Formula  Space group  Theory  Remark  Result
Li2Mn(HPO4)(PO4)  P2_1  r2SCAN+U  -  maximum integrated spin magnetization within an atomic sphere 3.36 Bohr magnetons; energy by which the best altermagnetic configuration is favored over the best non-altermagnetic one -1.5 meV per magnetic atom
C13H11Cl2NO4  P-1  r2SCAN+rVV10 shifted to the HSE06 gap  -  RI (long-wavelength limit) 1.84; ion-clamped dielectric constant 3.40; optical constant n at 589 nm 1.97; long-wavelength birefringence 0.489; birefringence Δn at 589 nm 0.665; photon energy at which the direct absorption coefficient reaches 1 μm⁻¹ 2.38 eV
Zr3TaGa2  Fmm2  r²SCAN  -  elastic stiffness C44 61.7 GPa; elastic stiffness C55 99.1 GPa; elastic stiffness C66 98.8 GPa
FeMoO4Cl  P4/nmm  r2SCAN+U  -  conduction-band effective mass 4.50 m_e
Ca2SnSe4  Pbam  r2SCAN+rVV10  -  hull distance 49 meV/atom; crystal binding energy relative to isolated atoms 4.15 eV/atom; mass per unit volume 4.72 g/cm^3; SOC-corrected formation energy -1.473 eV/atom
Ca2Al2Ge3  C2/m  r²SCAN  -  resistivity × MFP, worst axis 61.3 ×10⁻¹⁶ Ω m²
Ba3ZnSi2  P2_1/c  HSE06  -  computed E_g 0.8 eV
Cs3PrAc2Se6  C2/m  r2SCAN+rVV10 shifted to the HSE06 gap  4f levels left out  photon energy at which the direct absorption coefficient reaches 1 μm⁻¹ 3.24 eV; computed onset energy in excess of the band gap E_g 0.26 eV; photon energy at which the direct absorption coefficient reaches 10 μm⁻¹ 3.42 eV; direct-transition absorption coefficient α(589 nm) 0.00 per μm; η_max of an ideal 0.5 μm thick solar cell (direct transitions only) 2.4 %